| compound | case | method | remark | transition level above valence band of In0.5Ga0.5As (+2/0) [eV] |
|---|---|---|---|---|
| single O vacancy near where Al2O3 meets the As-terminated (001) face of In0.5Ga0.5As | 1.3 Å into the amorphous Al2O3 from interface 2, the lower As-terminated (001) face of In0.5Ga0.5As against Al2O3, at a site bonded to 3 Al | r2SCAN | one site in one model; includes a wider rearrangement of the stack; not converged with the cell's size; a lower structure may be missing; the same calculation in HSE06 missed its lab check | 0.10 |